Relaxed structures from a DFT study of these cases:
- the etch step (*Ge)GeF3 + Cl2(g) → *GeCl + GeClF3(g) (Cl2 breaking the last Ge-Ge back bond; once the site has reacted with 2 F2) on Ge(110), with one F on each top Ge atom
- the etch step Cl2(g) → Cl (on a further Ge) + Cl (on the site's own Ge), with the surface's Ge-F and Ge-Ge parted, and Ge-F formed (the first reaction of Cl2 near the Ge-Ge back bond of (*Ge)GeF3; once the site has reacted with 2 F2) on Ge(110), with one F on each top Ge atom

They can include metastable forms and reference structures, such as a clean host or a free molecule. Learned potentials proposed many of the starting structures, and made any amorphous part.

A slab (ClF13Ge59H12), relaxed in r2SCAN+rVV10 with the first 24 atoms held:
85
Lattice="11.9997 0 0 0 11.3135 0 0 0 22.5" pbc="T T F"
H 2 0.518 6
H 6 0.518 6
H 10 0.518 6
H 0 3.724 6
H 4 3.724 6
H 8 3.724 6
H 2 6.175 6
H 6 6.175 6
H 10 6.175 6
H 0 9.381 6
H 4 9.381 6
H 8 9.381 6
Ge 2 1.414 7.253
Ge 6 1.414 7.253
Ge 10 1.414 7.253
Ge 0 2.828 7.253
Ge 4 2.828 7.253
Ge 8 2.828 7.253
Ge 2 7.071 7.253
Ge 6 7.071 7.253
Ge 10 7.071 7.253
Ge 0 8.485 7.253
Ge 4 8.485 7.253
Ge 8 8.485 7.253
Ge 1.994 0.01 9.236
Ge 10.005 0.011 9.236
Ge 3.995 4.247 9.233
Ge 8.005 4.247 9.233
Ge 6 5.642 9.211
Ge 1.992 5.654 9.246
Ge 10.007 5.654 9.246
Ge 0 9.904 9.22
Ge 3.988 9.901 9.232
Ge 8.012 9.901 9.231
Ge 5.999 11.304 9.225
Ge 0 4.234 9.25
Ge 1.999 1.444 11.22
Ge 5.999 1.439 11.191
Ge 10.001 1.445 11.22
Ge 3.997 2.847 11.236
Ge 8.002 2.847 11.239
Ge 6 7.072 11.173
Ge 3.979 8.445 11.193
Ge 8.022 8.444 11.192
Ge 0 8.476 11.19
Ge 0 2.867 11.291
Ge 1.976 7.036 11.269
Ge 10.024 7.035 11.269
Ge 0.001 9.953 13.117
Ge 6 11.191 13.057
Ge 4.025 4.279 13.22
Ge 7.972 4.28 13.224
Ge 5.998 5.691 13.171
Ge 3.981 9.834 13.189
Ge 8.02 9.837 13.184
Ge 2.031 11.304 13.171
Ge 9.97 11.305 13.169
Ge 1.993 5.674 13.338
Ge 10.005 5.674 13.339
Ge -0.001 4.214 13.366
Cl 6.003 1.09 14.902
Ge 0 8.625 15.128
Ge 2.036 1.287 15.23
Ge 9.967 1.285 15.23
Ge 6.002 7.077 15.162
Ge 4.03 8.482 15.237
Ge 7.971 8.486 15.228
Ge 0.001 2.651 15.325
Ge 3.643 3.109 15.345
Ge 8.362 3.108 15.348
Ge 1.957 7.218 15.306
Ge 10.042 7.221 15.305
F 2.497 4.331 15.896
F 9.522 4.325 15.885
F 0.001 9.78 16.428
F 2.189 0.179 16.548
F 9.811 0.173 16.544
F 6.014 5.916 16.459
F 7.753 9.595 16.544
F 4.242 9.592 16.552
F 4.739 3.156 16.652
F 7.287 3.155 16.671
F 0.006 3.532 16.809
F 1.763 6.545 16.885
F 10.219 6.546 16.886

A slab (ClF13Ge59H12), relaxed in r2SCAN+rVV10 with the first 24 atoms held:
85
Lattice="11.9997 0 0 0 11.3135 0 0 0 22.5" pbc="T T F"
H 2 0.518 6
H 6 0.518 6
H 10 0.518 6
H 0 3.724 6
H 4 3.724 6
H 8 3.724 6
H 2 6.175 6
H 6 6.175 6
H 10 6.175 6
H 0 9.381 6
H 4 9.381 6
H 8 9.381 6
Ge 2 1.414 7.253
Ge 6 1.414 7.253
Ge 10 1.414 7.253
Ge 0 2.828 7.253
Ge 4 2.828 7.253
Ge 8 2.828 7.253
Ge 2 7.071 7.253
Ge 6 7.071 7.253
Ge 10 7.071 7.253
Ge 0 8.485 7.253
Ge 4 8.485 7.253
Ge 8 8.485 7.253
Ge 1.995 0.011 9.236
Ge 10.004 0.011 9.236
Ge 0 4.234 9.249
Ge 3.996 4.247 9.232
Ge 8.004 4.247 9.232
Ge 6 5.642 9.21
Ge 1.992 5.653 9.244
Ge 10.007 5.653 9.245
Ge 0 9.905 9.217
Ge 3.988 9.902 9.23
Ge 8.011 9.902 9.23
Ge 5.999 11.305 9.225
Ge 1.999 1.445 11.22
Ge 5.999 1.438 11.192
Ge 9.999 1.445 11.22
Ge 3.997 2.848 11.236
Ge 8.002 2.848 11.236
Ge 5.999 7.076 11.17
Ge 3.977 8.446 11.191
Ge 8.022 8.446 11.192
Ge 0 8.474 11.182
Ge -0.001 2.866 11.288
Ge 1.975 7.035 11.267
Ge 10.024 7.036 11.267
Ge -0.001 9.955 13.103
Ge 5.999 11.19 13.06
Ge 4.027 4.284 13.219
Ge 7.972 4.284 13.217
Ge 6 5.695 13.166
Ge 3.979 9.834 13.187
Ge 8.018 9.834 13.188
Ge 2.029 11.306 13.171
Ge 9.968 11.305 13.172
Ge 1.991 5.675 13.337
Ge 10.008 5.675 13.337
Ge 0 4.211 13.363
Cl 5.998 1.086 14.906
Ge -0.001 8.634 15.112
Ge 2.035 1.292 15.23
Ge 9.963 1.291 15.232
Ge 5.999 7.075 15.162
Ge 4.028 8.481 15.235
Ge 7.97 8.481 15.235
Ge -0.001 2.652 15.323
Ge 3.641 3.114 15.343
Ge 8.358 3.114 15.341
Ge 1.951 7.222 15.304
Ge 10.047 7.222 15.303
F 2.499 4.34 15.892
F 9.5 4.339 15.892
F 11.998 9.816 16.39
F 5.998 5.905 16.451
F 4.245 9.595 16.546
F 7.754 9.595 16.546
F 2.202 0.191 16.553
F 9.794 0.192 16.556
F 4.725 3.147 16.659
F 7.269 3.15 16.654
F 0 3.549 16.798
F 10.255 6.549 16.881
F 1.746 6.55 16.882

A slab (ClF13Ge59H12), relaxed in r2SCAN+rVV10 with the first 24 atoms held:
85
Lattice="11.9997 0 0 0 11.3135 0 0 0 22.5" pbc="T T F"
H 2 0.518 6
H 6 0.518 6
H 10 0.518 6
H 0 3.724 6
H 4 3.724 6
H 8 3.724 6
H 2 6.175 6
H 6 6.175 6
H 10 6.175 6
H 0 9.381 6
H 4 9.381 6
H 8 9.381 6
Ge 2 1.414 7.253
Ge 6 1.414 7.253
Ge 10 1.414 7.253
Ge 0 2.828 7.253
Ge 4 2.828 7.253
Ge 8 2.828 7.253
Ge 2 7.071 7.253
Ge 6 7.071 7.253
Ge 10 7.071 7.253
Ge 0 8.485 7.253
Ge 4 8.485 7.253
Ge 8 8.485 7.253
Ge 1.999 0.007 9.234
Ge 9.986 0.02 9.232
Ge 0 4.224 9.234
Ge 4.011 4.237 9.225
Ge 8.001 4.227 9.249
Ge 1.995 5.632 9.204
Ge 6.009 5.644 9.218
Ge 10.009 5.638 9.238
Ge 4.003 9.917 9.225
Ge 8 9.911 9.23
Ge 11.98 9.932 9.204
Ge 5.998 0.029 9.295
Ge 1.946 7.11 11.126
Ge 2.017 1.432 11.223
Ge 9.995 1.423 11.235
Ge -0.001 2.827 11.244
Ge 3.993 2.87 11.246
Ge 6.018 7.09 11.172
Ge 3.985 8.448 11.169
Ge 8.053 8.438 11.173
Ge 11.975 8.519 11.171
Ge 7.994 2.837 11.273
Ge 10.034 7.022 11.254
Ge 5.99 1.43 11.359
Ge 3.874 4.482 13.086
Ge 1.856 5.774 13.131
Ge 7.926 4.278 13.245
Ge 5.968 5.734 13.179
Ge 3.991 9.78 13.197
Ge 8.095 9.788 13.184
Ge 0.052 9.927 13.162
Ge 6.044 11.079 13.23
Ge 2.074 11.299 13.194
Ge 10.021 11.294 13.204
Ge 11.974 4.211 13.263
Ge 9.982 5.644 13.312
F 5.6 2.566 14.35
Ge 4.007 3.043 15.001
Ge 10.023 1.344 15.236
Ge 2.178 1.397 15.196
Ge 0.089 2.717 15.241
Ge 1.985 7.095 15.172
Ge 6.059 7.095 15.207
Ge 4.017 8.402 15.244
Ge 0.049 8.55 15.163
Ge 10.097 7.133 15.3
Ge 8.069 8.445 15.25
Cl 6.131 0.121 15.4
Ge 8.285 3.083 15.367
F 9.281 4.345 16.064
F 1.978 5.865 16.404
F 4.377 3.747 16.515
F 6.172 5.929 16.491
F 0.124 9.708 16.457
F 9.976 0.267 16.587
F 2.307 0.418 16.612
F 7.099 2.907 16.587
F 3.936 9.43 16.636
F 0.119 3.716 16.653
F 8.077 9.444 16.665
F 10.382 6.453 16.865

A slab (Cl2F16Ge60H12), relaxed in r2SCAN+rVV10 with the first 24 atoms held:
90
Lattice="11.9997 0 0 0 11.3135 0 0 0 27.5" pbc="T T F"
H 2 0.518 6
H 6 0.518 6
H 10 0.518 6
H 0 3.724 6
H 4 3.724 6
H 8 3.724 6
H 2 6.175 6
H 6 6.175 6
H 10 6.175 6
H 0 9.381 6
H 4 9.381 6
H 8 9.381 6
Ge 2 1.414 7.253
Ge 6 1.414 7.253
Ge 10 1.414 7.253
Ge 0 2.828 7.253
Ge 4 2.828 7.253
Ge 8 2.828 7.253
Ge 2 7.071 7.253
Ge 6 7.071 7.253
Ge 10 7.071 7.253
Ge 0 8.485 7.253
Ge 4 8.485 7.253
Ge 8 8.485 7.253
Ge 2.004 0.006 9.238
Ge 9.985 0.011 9.23
Ge 4.011 4.242 9.233
Ge 8 4.232 9.249
Ge 11.994 4.226 9.232
Ge 1.989 5.631 9.2
Ge 6.011 5.651 9.232
Ge 10.005 5.651 9.243
Ge 4.004 9.911 9.222
Ge 7.999 9.904 9.238
Ge 11.988 9.926 9.216
Ge 6.001 0.016 9.268
Ge 1.954 7.096 11.126
Ge 2.018 1.422 11.237
Ge 9.987 1.41 11.231
Ge 11.994 2.805 11.223
Ge 3.999 2.856 11.25
Ge 6.021 7.078 11.212
Ge 10.028 7.058 11.247
Ge 3.987 8.433 11.155
Ge 8.036 8.465 11.212
Ge 11.987 8.529 11.201
Ge 5.995 1.429 11.297
Ge 7.999 2.841 11.273
Ge 3.948 4.419 13.134
Ge 1.904 5.696 13.087
Ge 9.997 0.014 13.231
Ge 11.975 4.217 13.205
Ge 3.967 9.753 13.177
Ge 8.064 9.812 13.246
Ge 0.032 9.949 13.201
Ge 5.988 11.109 13.15
Ge 2.069 11.302 13.222
Ge 7.957 4.281 13.25
Ge 5.995 5.745 13.255
Ge 10.004 5.657 13.269
F 5.618 2.446 14.74
Ge 3.943 3.061 15.141
Ge 1.962 7.025 15.097
Ge 2.108 1.425 15.223
Ge 0.089 2.783 15.191
Ge 3.939 8.381 15.222
Ge 0.06 8.52 15.169
Ge 10.082 1.378 15.271
Ge 6.033 7.138 15.307
Ge 10.114 7.111 15.268
Ge 8.1 8.427 15.297
Ge 8.43 3.185 15.415
Ge 5.957 0.299 15.523
F 9.603 4.432 15.844
F 5.971 9.973 16.141
F 7.464 0.83 16.177
F 1.982 5.83 16.364
F 10.206 0.181 16.506
F 3.476 9.469 16.496
F 4.747 0.935 16.573
F 0.187 3.77 16.618
F 4.239 3.891 16.601
F 6.081 6.025 16.632
F 0.194 9.544 16.556
F 2.007 0.513 16.681
F 7.281 3.446 16.654
F 8.407 9.404 16.694
F 10.379 6.523 16.879
Cl 10.104 2.71 18.363
Cl 8.861 1.429 19.248

A slab (Cl2F16Ge60H12), relaxed in r2SCAN+rVV10 with the first 24 atoms held:
90
Lattice="11.9997 0 0 0 11.3135 0 0 0 27.5" pbc="T T F"
H 2 0.518 6
H 6 0.518 6
H 10 0.518 6
H 0 3.724 6
H 4 3.724 6
H 8 3.724 6
H 2 6.175 6
H 6 6.175 6
H 10 6.175 6
H 0 9.381 6
H 4 9.381 6
H 8 9.381 6
Ge 2 1.414 7.253
Ge 6 1.414 7.253
Ge 10 1.414 7.253
Ge 0 2.828 7.253
Ge 4 2.828 7.253
Ge 8 2.828 7.253
Ge 2 7.071 7.253
Ge 6 7.071 7.253
Ge 10 7.071 7.253
Ge 0 8.485 7.253
Ge 4 8.485 7.253
Ge 8 8.485 7.253
Ge 2.004 0.007 9.237
Ge 9.986 0.011 9.229
Ge 4.011 4.242 9.233
Ge 8 4.232 9.248
Ge 11.994 4.226 9.232
Ge 1.989 5.631 9.2
Ge 6.011 5.651 9.232
Ge 10.005 5.651 9.243
Ge 4.004 9.912 9.221
Ge 8 9.904 9.237
Ge 11.989 9.927 9.215
Ge 6.002 0.016 9.267
Ge 1.954 7.096 11.126
Ge 2.018 1.422 11.237
Ge 9.988 1.411 11.229
Ge 11.994 2.806 11.223
Ge 3.999 2.856 11.249
Ge 6.022 7.079 11.21
Ge 10.028 7.058 11.245
Ge 3.986 8.433 11.153
Ge 8.036 8.466 11.213
Ge 11.987 8.529 11.2
Ge 5.995 1.43 11.295
Ge 7.999 2.841 11.272
Ge 3.949 4.42 13.132
Ge 1.904 5.696 13.087
Ge 5.987 11.11 13.147
Ge 9.998 0.015 13.228
Ge 11.974 4.218 13.204
Ge 7.957 4.283 13.249
Ge 3.968 9.753 13.174
Ge 8.064 9.814 13.246
Ge 0.032 9.948 13.199
Ge 2.07 11.301 13.221
Ge 5.995 5.747 13.252
Ge 10.004 5.659 13.268
F 5.62 2.448 14.743
Ge 3.944 3.062 15.139
Ge 1.963 7.026 15.095
Ge 2.11 1.425 15.221
Ge 0.09 2.782 15.19
Ge 3.94 8.382 15.219
Ge 0.061 8.521 15.168
Ge 10.083 1.378 15.267
Ge 6.033 7.138 15.303
Ge 10.114 7.113 15.268
Ge 8.099 8.428 15.298
Ge 8.432 3.185 15.413
Ge 5.956 0.303 15.518
F 9.607 4.432 15.84
F 5.972 9.975 16.135
F 7.465 0.83 16.17
F 1.982 5.832 16.363
F 10.203 0.178 16.5
F 3.476 9.475 16.49
F 4.749 0.934 16.574
F 0.186 3.765 16.62
F 4.235 3.892 16.599
F 6.081 6.02 16.625
F 0.198 9.547 16.553
F 2.009 0.516 16.68
F 7.285 3.446 16.654
F 8.403 9.401 16.699
F 10.378 6.523 16.878
Cl 10.086 2.707 18.358
Cl 8.838 1.427 19.236

A slab (Cl2F16Ge60H12), relaxed in r2SCAN+rVV10 with the first 24 atoms held:
90
Lattice="11.9997 0 0 0 11.3135 0 0 0 27.5" pbc="T T F"
H 2 0.518 6
H 6 0.518 6
H 10 0.518 6
H 0 3.724 6
H 4 3.724 6
H 8 3.724 6
H 2 6.175 6
H 6 6.175 6
H 10 6.175 6
H 0 9.381 6
H 4 9.381 6
H 8 9.381 6
Ge 2 1.414 7.253
Ge 6 1.414 7.253
Ge 10 1.414 7.253
Ge 0 2.828 7.253
Ge 4 2.828 7.253
Ge 8 2.828 7.253
Ge 2 7.071 7.253
Ge 6 7.071 7.253
Ge 10 7.071 7.253
Ge 0 8.485 7.253
Ge 4 8.485 7.253
Ge 8 8.485 7.253
Ge 2.003 0.006 9.236
Ge 9.985 0.016 9.24
Ge 4.01 4.243 9.227
Ge 11.994 4.223 9.234
Ge 1.989 5.632 9.203
Ge 10.007 5.649 9.242
Ge 6.01 5.651 9.234
Ge 4.003 9.911 9.224
Ge 7.999 9.907 9.231
Ge 11.987 9.929 9.212
Ge 6 0.016 9.267
Ge 8.001 4.23 9.25
Ge 1.955 7.101 11.13
Ge 2.019 1.42 11.234
Ge 11.998 2.805 11.228
Ge 3.998 2.857 11.237
Ge 6.016 7.076 11.217
Ge 10.028 7.059 11.242
Ge 3.986 8.439 11.162
Ge 8.032 8.458 11.192
Ge 11.986 8.531 11.195
Ge 5.992 1.429 11.297
Ge 9.99 1.41 11.256
Ge 7.998 2.838 11.275
Ge 3.941 4.415 13.119
Ge 1.904 5.708 13.097
Ge 11.979 4.224 13.205
Ge 7.949 4.294 13.24
Ge 3.971 9.753 13.192
Ge 8.058 9.803 13.214
Ge 0.044 9.946 13.194
Ge 5.994 11.112 13.153
Ge 2.078 11.309 13.225
Ge 5.985 5.75 13.267
Ge 10.004 5.653 13.26
Ge 9.997 11.305 13.255
F 5.604 2.44 14.758
Ge 3.928 3.07 15.129
Ge 1.96 7.031 15.117
Ge 2.091 1.431 15.227
Ge 0.075 2.789 15.19
Ge 3.942 8.381 15.246
Ge 0.051 8.519 15.157
Ge 10.065 1.387 15.283
Ge 6.041 7.145 15.325
Ge 10.108 7.107 15.251
Ge 8.106 8.436 15.259
Ge 8.417 3.201 15.398
Ge 5.959 0.298 15.526
F 9.618 4.401 15.874
F 5.988 9.967 16.138
F 7.421 0.866 16.238
F 1.94 5.837 16.382
F 4.683 0.883 16.525
F 4.253 4.012 16.514
F 3.487 9.461 16.528
F 0.105 9.582 16.521
F 1.952 0.468 16.649
F 7.282 3.474 16.649
F 0.193 3.734 16.636
F 8.475 9.5 16.579
F 10.189 0.398 16.687
F 6.132 6.059 16.668
F 10.351 6.533 16.868
Cl 3.206 2.282 19.029
Cl 5.143 2.678 19.264

A slab (Cl2F16Ge60H12), relaxed in r2SCAN+rVV10 with the first 24 atoms held:
90
Lattice="11.9997 0 0 0 11.3135 0 0 0 27.5" pbc="T T F"
H 2 0.518 6
H 6 0.518 6
H 10 0.518 6
H 0 3.724 6
H 4 3.724 6
H 8 3.724 6
H 2 6.175 6
H 6 6.175 6
H 10 6.175 6
H 0 9.381 6
H 4 9.381 6
H 8 9.381 6
Ge 2 1.414 7.253
Ge 6 1.414 7.253
Ge 10 1.414 7.253
Ge 0 2.828 7.253
Ge 4 2.828 7.253
Ge 8 2.828 7.253
Ge 2 7.071 7.253
Ge 6 7.071 7.253
Ge 10 7.071 7.253
Ge 0 8.485 7.253
Ge 4 8.485 7.253
Ge 8 8.485 7.253
Ge 2.005 0.008 9.238
Ge 9.986 0.018 9.24
Ge 4.011 4.243 9.232
Ge 11.991 4.223 9.23
Ge 1.986 5.626 9.197
Ge 6.013 5.649 9.231
Ge 10.004 5.649 9.244
Ge 4.004 9.915 9.215
Ge 8.002 9.907 9.236
Ge 11.987 9.931 9.211
Ge 6.002 0.018 9.265
Ge 8.001 4.227 9.252
Ge 1.949 7.096 11.117
Ge 3.981 8.423 11.132
Ge 2.022 1.425 11.238
Ge 11.998 2.805 11.222
Ge 6.024 7.082 11.206
Ge 10.029 7.056 11.248
Ge 8.04 8.467 11.209
Ge 11.984 8.531 11.19
Ge 5.991 1.429 11.294
Ge 9.99 1.409 11.256
Ge 7.999 2.838 11.281
Ge 4 2.865 11.253
Ge 3.949 4.436 13.136
Ge 1.908 5.719 13.092
Ge 5.967 11.084 13.12
Ge 11.991 4.225 13.195
Ge 3.955 9.732 13.15
Ge 8.06 9.81 13.242
Ge 0.037 9.95 13.184
Ge 2.074 11.301 13.22
Ge 9.997 0.009 13.266
Ge 7.954 4.289 13.251
Ge 10.01 5.651 13.268
Ge 5.999 5.762 13.255
F 5.615 2.428 14.663
Ge 3.965 3.057 15.128
Ge 1.967 7.04 15.112
Ge 0.057 8.53 15.15
Ge 2.128 1.428 15.222
Ge 0.117 2.797 15.177
Ge 3.948 8.39 15.212
Ge 10.098 1.426 15.283
Ge 6.045 7.149 15.315
Ge 10.125 7.104 15.265
Ge 8.116 8.434 15.299
Ge 8.418 3.204 15.414
Ge 5.954 0.278 15.482
F 7.546 0.787 15.931
F 9.484 4.486 15.967
F 6.006 9.977 16.157
F 2.003 5.834 16.367
F 3.49 9.537 16.439
F 0.129 9.619 16.495
F 4.828 0.973 16.579
F 7.221 3.32 16.633
F 0.186 3.795 16.591
F 4.287 3.875 16.589
F 6.094 6.013 16.621
F 10.203 0.426 16.683
F 2.039 0.537 16.692
F 8.475 9.455 16.655
F 10.447 6.546 16.875
Cl 7.146 0.527 19.024
Cl 5.938 2.038 19.498
